At the DFT-HSE06 level, F on Se's site in cristobalite-like GeSe2 in I-42d (remark: a charge may not be stable; the host's gap may be too narrow; this method missed its lab check) shows a transition level above valence band (-1/-3) of 2.36 eV and a transition level below conduction band (-1/-3) of 0.08 eV. At the DD-r2SCAN level, Ag on C's site in C in Fd-3m (net spin 2 μB at charge +1 and 3 μB at charge 0) (remark: the spin is unsure) shows a transition level above valence band (+1/0) of 1.54 eV and a transition level below conduction band (+1/0) of 4.04 eV. According to DD-RSH-CAM, interstitial W in alpha-MoO3 in Pnma (remark: a lower state may be missing; spin-orbit coupling matters here, and is left out; less sure for a partly filled d or f shell; a less sure level; this method missed its lab check) has a transition level above valence band (+2/0) of 3.64 eV and a transition level below conduction band (+2/0) of 1.01 eV. At the r2SCAN with HSE06 band edges level, Ce_Sr in Aurivillius-phase SrBi2Ta2O9 in No. 36 (remark: less sure for a partly filled d or f shell; the host's gap is unsure; not checked against measurements) shows a transition level above valence band (+2/+1) of 2.13 eV and a transition level below conduction band (+2/+1) of 1.64 eV. According to HSEsol, the In_Hf–Nb_Hf center in baddeleyite-type HfO2 (most stable geometry for each charge state) (remark: its two charges lie on unlike sites or axes; not checked against measurements) has a transition level above valence band (0/-1) of 4.10 eV, a pressure coefficient of the transition level's height above the valence band (0/-1) of 26 meV/GPa and a pressure coefficient of the transition level's depth below the conduction band (0/-1) of -15 meV/GPa. At the DFT-HSE06 level, the Si_Al–Zr_Al center in alpha-Al2O3 (most stable geometry for each charge state) (remark: the pair may not be bound; its two charges lie on unlike sites or axes; not checked against measurements) shows a transition level above valence band (+2/0) of 5.43 eV, a pressure coefficient of the transition level's height above the valence band (+2/0) of 26 meV/GPa and a pressure coefficient of the transition level's depth below the conduction band (+2/0) of 25 meV/GPa. At the DFT-HSE06 level, Al_Sn in cassiterite (SnO2) (remark: not converged with the cell's size; the carriers may be the host's own; a charge may not be stable; the host's gap may be too narrow; not checked against measurements) shows a transition level above valence band (+3/0) of 0.67 eV and a transition level below conduction band (+3/0) of 2.19 eV. At the DD-r2SCAN level, Mg_Ge in quartz-type GeO2 (total magnetic moment 1 μB for q = -1 and 0 μB for q = -2) shows a transition level above valence band (-1/-2) of 4.21 eV and a transition level below conduction band (-1/-2) of 3.61 eV.